Simulation summary

According to HSE06+BSE, SnSi₃O₈ [P3] has an Eb^exc of the direct-exciton ground state of 1.904 eV, an optical gap (lowest bright exciton) of 3.935 eV and an index of refraction at 589 nm (excitons included) of 1.543. At the r²SCAN level, MgCd₄S₃Te₂ [I4̄m2] shows a V/N of 28.7 Å³/atom. According to r²SCAN, Ti₆HfNb₂In₃ [Cmmm] (+2.4% equibiaxial strain in (001)) has a longest Ti bond length in the first coordination shell of 3.518 Å and a perpendicular strain ε⊥ along the (001) normal of -2.669 %. At the MACE-MPA-0 (machine-learned potential) level, Ag₄Sn [I4/m] shows an incompressibility of 69 GPa. According to GGA-PBEsol, Zr₃RuAl₃Sn₂ [P6̄2m] has an E_f of -0.54 eV/atom. According to r²SCAN, LaCuGe₂Si [I4mm] has a ρ0λ along c of 43.82 10⁻¹⁶ Ω m². According to r²SCAN, ZrAuLi2 [Pmm2] has an EPC constant λ of 0.669 and an electron mean free path at 300 K of 2.935 nm. At the r²SCAN level, CdHg₃Se₄ [I4̄2m] shows a V/N of 29.4 Å³/atom. At the HSE level, Sn4GeS5 [I4] shows a computed Eg^dir of 0.682 eV. At the GGA-PBEsol level, CdCN2 [R-3m] (-1.5% biaxial strain in the (11-20) plane) (remark: without LO-TO splitting) shows an ω_max(Γ) of 2055 cm-1. At the HSE level, MgK₂ZnH₅F [I4mm] shows a calculated density of 2.537 g/cm3, an average nearest-neighbor distance of 2.029 Å, a unit-cell edge length a of 5.435 Å, a c lattice constant of 8.502 Å, a mean interatomic distance between fluorine and its 2 nearest neighbouring atoms of 2.236 Å and a mean interatomic distance between hydrogen and its 2 nearest neighbouring atoms of 1.950 Å. According to GGA-PBEsol, CaMg₂Ag₂ [I4/mmm] has a V/N of 22.8 Å³/atom. At the r²SCAN level, NbC [P-6m2] shows a lowest optical phonon frequency at Γ (imaginary shown as negative) of 461.8 cm-1. At the HSE level, Cd₃Zn₅O₈ [P3m1] shows a computed band gap Eg of 1.30 eV. According to PBEsol+SOC, Ni₆AgSb [P6̄m2] (in the Ni₆InSb lattice) has a mean density of states in a window of roughly ±0.2 eV centred on EF of 1.368 states/eV per atom, a largest local magnetic moment (spin contribution) of 0.176 μB and a magnitude of the largest atomic orbital magnetic moment of 0.017 μB. According to r²SCAN, ScGaAl₂N₄ [Cmmm] (under uniaxial strain of +0.75% in the [100] direction) has a V/N of 9.4 Å³/atom.